Simulation summary

We ran harmonic transition-state theory on r2SCAN+rVV10//rev-vdW-DF2 on the reaction CH3C(CH)(CH3)NH2* + O* → CH3C(C)(CH3)NH2* + OH* on the Mo(110) surface (remark: the same calculation in rev-vdW-DF2 missed its lab check on barriers) and found that its 200 °C forward rate constant per site at unit coverages, log10(k/s⁻¹) is 0.0, its 300 °C forward rate constant per site at unit coverages, log10(k/s⁻¹) is 2.4, its 400 °C forward rate constant per site at unit coverages, log10(k/s⁻¹) is 4.0 and its log10(k_rev/s⁻¹) at 300 °C, per site at unit coverages is 7.1.
We ran harmonic transition-state theory on optB88-vdW//rev-vdW-DF2 on the elementary step CCCC* + * → CCC* + C* on Ru(10-15) (remark: the same calculation in rev-vdW-DF2 missed its lab check on barriers) and found that its log10 k_fwd (s⁻¹) at 200 °C is 2.2, its log10 k_fwd (s⁻¹) at 300 °C is 4.1, its log10 k_fwd (s⁻¹) at 400 °C is 5.5 and its log10(k_rev/s⁻¹) at 300 °C, per site at unit coverages is 2.8.
We ran harmonic transition-state theory on rev-vdW-DF2 on CH2CO(a) → CH2(a) + CO(a) on the iridium (211) surface (remark: this method missed its lab check on barriers; the saddle is mainly another motion than the bond's breaking) and found that its log10 k_fwd (s⁻¹) at 200 °C is 12.3, its log10 k_fwd (s⁻¹) at 300 °C is 12.3, its log10 k_fwd (s⁻¹) at 400 °C is 12.3, its log10(k_rev/s⁻¹) at 300 °C, per site at unit coverages is 0.5 and its log₁₀ of the surface reaction probability per collision from the gas phase at 300 °C is 0.0.
We ran harmonic transition-state theory on optB88-vdW//rev-vdW-DF2 on CH2CC* decomposition to CHCC* + H* on the Si termination of C49-TiSi2(021) in the a < c < b cell setting (remark: the same calculation in rev-vdW-DF2 missed its lab check on barriers) and found that its log10 k_fwd (s⁻¹) at 200 °C is 4.2, its log10 k_fwd (s⁻¹) at 300 °C is 5.7, its log10 k_fwd (s⁻¹) at 400 °C is 6.8 and its log10(k_rev/s⁻¹) at 300 °C, per site at unit coverages is 3.5.
We ran harmonic transition-state theory on RPBE//rev-vdW-DF2 on the elementary step CCO* + * → CO* + C* on Rh(111) and found that its log10 k_fwd (s⁻¹) at 200 °C is 6.7, its log10 k_fwd (s⁻¹) at 300 °C is 7.7, its log10 k_fwd (s⁻¹) at 400 °C is 8.5 and its log10(k_rev/s⁻¹) at 300 °C, per site at unit coverages is 3.1.
When the bond scission of adsorbed CH2CHCO that gives CHCHCO* and H* on cobalt (0001) is calculated with harmonic transition-state theory on r2SCAN+rVV10//rev-vdW-DF2 (remark: the same calculation in rev-vdW-DF2 missed its lab check on barriers), the log10 k_fwd (s⁻¹) at 200 °C is 8.5, the log10 k_fwd (s⁻¹) at 300 °C is 9.4, the log10 k_fwd (s⁻¹) at 400 °C is 10.0 and the log10(k_rev/s⁻¹) at 300 °C, per site at unit coverages is 8.1.
When the reaction Hf(NH2)Cl3* + H* → Hf(NH2)Cl2* + HCl* on Hf/N-terminated HfN(100) is calculated with harmonic transition-state theory on RPBE//rev-vdW-DF2 (remark: the program warned about an electronic state; freeing the products takes more than this barrier; a much lower path may exist; probably too high; only an estimate, as no saddle converged; a reactant or product has no intact minimum), the 200 °C forward rate constant per site at unit coverages, log10(k/s⁻¹) is -18.2, the 300 °C forward rate constant per site at unit coverages, log10(k/s⁻¹) is -12.4 and the 400 °C forward rate constant per site at unit coverages, log10(k/s⁻¹) is -8.3.
We ran harmonic transition-state theory on r2SCAN+rVV10//rev-vdW-DF2 on *Si3H8 → *SiH3SiH2SiH2 + *H on NbSi2(10-12) (Si-terminated) (remark: the same calculation in rev-vdW-DF2 missed its lab check on barriers; it probably has a faster way to split) and found that its log10 k_fwd (s⁻¹) at 200 °C is 12.8, its log10 k_fwd (s⁻¹) at 300 °C is 12.9, its log10 k_fwd (s⁻¹) at 400 °C is 12.9, its log10(k_rev/s⁻¹) at 300 °C, per site at unit coverages is 5.5 and its log₁₀ of the surface reaction probability per collision from the gas phase at 300 °C is 0.0.